DFT results

Q: What does r²SCANh give for ordered scheelite-type bismuth iron molybdate?
A: The formation enthalpy is -1.8 eV per atom.

Task: estimate the r²SCAN+D4 result for orthorhombic Cs<sub>2</sub>CdGe<sub>3</sub>S<sub>8</sub> [#19].
Answer: formation enthalpy -0.8 eV per atom

Q: What does LDA give for rock-salt thulium monotelluride [#225] (4f electrons treated as valence)?
A: The formation enthalpy is -1.6 eV per atom.

Task: estimate the LDA result for chalcopyrite copper aluminum diselenide [#122].
Answer: formation enthalpy -0.6 eV per atom

Q: What does revPBE+D3 give for orthorhombic LuSi (lutetium monosilicide) [#63]?
A: The formation enthalpy is -0.9 eV per atom.

Q: What does RPBE give for LaRhO3 [Pnma]?
A: The formation enthalpy is -1.9 eV per atom.

Task: estimate the BLYP result for tetragonal TbB<sub>4</sub> (terbium tetraboride) [#127].
Answer: formation enthalpy -0.6 eV per atom

Task: estimate the BEEF-vdW result for tetragonal TeI<sub>4</sub> (tellurium tetraiodide) [#141].
Answer: formation enthalpy -0.1 eV per atom
In the lab, TeI4 (phase not stated) shows a formation enthalpy of -42.16 kJ/mol (298.15 K, e.m.f.).

Q: What does r²SCAN, corrected for spin-orbit coupling give for monoclinic K<sub>3</sub>Ta<sub>2</sub>AsSe<sub>11</sub> [#9]?
A: The formation enthalpy is -0.9 eV per atom.

Task: estimate the r²SCAN, corrected for spin-orbit coupling result for UB2 [P6/mmm].
Answer: formation enthalpy -0.6 eV per atom
Experiment gives it a formation enthalpy of -161.5 kJ/mol (298 K).

Task: estimate the GGA-PBE result for orthorhombic AgIO<sub>3</sub> (silver iodate) [#29].
Answer: formation enthalpy -0.3 eV per atom
Experimentally, it has a formation enthalpy of -41.7 kcal/mol (298 K).

Q: What does r²SCAN+rVV10 give for alpha-strontium phosphate [#166]?
A: The formation enthalpy is -3.2 eV per atom.
Experimentally, it has a formation enthalpy of -4129 kJ/mol (298 K).

Q: What does HSEsol give for scheelite-type sodium periodate?
A: The formation enthalpy is -0.6 eV per atom.
In experiments on it, the formation enthalpy is -429.3 kJ/mol (298.15 K).

Q: What does r²SCAN, corrected for spin-orbit coupling give for triclinic AgPd(IO<sub>3</sub>)<sub>3</sub> [#2]?
A: The formation enthalpy is -0.3 eV per atom.

Q: What does r²SCAN0 give for B2 MgAg?
A: The formation enthalpy is -0.2 eV per atom.
In experiments on it, the formation enthalpy is -37 kJ/mol.

Task: estimate the r²SCAN+rVV10, corrected for spin-orbit coupling result for monoclinic Tl<sub>2</sub>Hg<sub>3</sub>Se<sub>4</sub> [#15].
Answer: formation enthalpy -0.3 eV per atom